MgCdZn2O4 [Cm]
functional: DFT (PBE)
electron band mass: 0.17 m_0

W2MoS6 [Cm], +1.2% biaxial strain in the (001) plane
functional: GFN1-xTB (tight binding)
remark: doubtful
electron band mass: 0.74 m_0